We ran DFT-HSE06 on a (100) slab of Ca₂Pb (#62) (11.0 Å slab) (remark: doubtful: it includes the strain energy of another functional's geometry) and found that its surface energy is 0.61 J/m².
When a (110) slab of WMnFeAl (#216) (10.3 Å slab) is calculated with SOGGA, the density of states within about 0.2 eV of the Fermi level is 0.714 states/eV per atom, the spin polarisation near the Fermi level is -25.27 % and the largest spin moment on one atom is 2.419 μB.
When a neutral S vacancy (site 2 of 4) in CdHgSSe (Cm) (32-atom cell) is calculated with DFT-HSE06, the mean outward shift of the defect site's first shell of neighbours is -0.104 Å and the largest shift of a host atom is 1.320 Å.
When Mn₆Fe₂Co₃Ge (#38) is calculated with DFT-PBEsol, the mean distance from Fe to its 8 nearest neighbours is 2.441 Å.
When Ag_Rh in ScRh₂Ni (#123) (1 out of 16) is calculated with HSE12, the density of states within about 0.4 eV of the Fermi level is 0.609 states/eV per atom.
We ran DFT-r2SCAN on a (0001) slab of MnAu₃ (#194) (4.7 Å slab) (remark: not the ground state) and found that its work function is 4.80 eV.
When a 2D sheet of PdGeS₃ is calculated with HSE03 (remark: doubtful: this method may have relaxed the cell to another structure than the given one), the calculated widest gap near the Fermi level is 2.619 eV and the calculated gap between filled and empty levels is 2.619 eV.
When a (311) slab of L12 TiCo₃ (6.4 Å slab) is calculated with EV93 (remark: doubtful), the magnetic moment is 0.79 μB per atom.
When the (010) surface of Y2NiGe6 (Amm2) (5.9 Å film) is calculated with DFT-HSE06, the work function is 4.27 eV.
When neutral Cuᵢ in Mg₂Cd₂Se₃Te (#160) (32-atom supercell, elemental reference states) is calculated with DFT-PBEsol, the formation energy is 1.73 eV.
When VRuFePt (#47) is calculated with DFT-r2SCAN (remark: doubtful), the lattice constant a is 3.595 Å, the lattice constant b is 3.824 Å and the lattice constant c is 3.975 Å.
When a neutral Mg-on-Sn antisite in MgPt6Sn (P4/mmm) (32-atom cell) is calculated with HISS, the density of states within about 0.4 eV of the Fermi level is 0.506 states/eV per atom.